Task: estimate the r2SCAN+rVV10 result for orthorhombic As₃La₄Se (space group Pmmm, #47).
Answer: field gradient Vzz (Se) -1.38 ×10²¹ V/m² and field gradient's asymmetry (Se) 0.75

Q: What does hybrid DFT (HSE06) give for cubic IrO₆Ra₂Sc (space group Fm3̄m, #225)?
A: The sizes of the largest moments within atomic spheres (Ir) is 0.90 μB and the sizes of the largest moments within atomic spheres (O) is 0.12 μB.

Q: What does DFT (r2SCAN) give for trigonal Bi₂MgRh (space group P3̄m1, #164)?
A: The elastic constant (C11) is 98.0 GPa, the elastic constant (C12) is 64.3 GPa, the elastic constant (C13) is 50.4 GPa, the elastic constant (C33) is 94.7 GPa, the elastic constant (C44) is 40.7 GPa and the elastic constant (C14) is -7.5 GPa.

Task: estimate the DFT (r2SCAN) result for CsLi2BS3 (space group Pnma).
Answer: mean Bader basin volume (Cs) 39.0 Å³, mean Bader basin volume (Li) 3.7 Å³, mean Bader basin volume (B) 4.5 Å³ and mean Bader basin volume (S) 37.1 Å³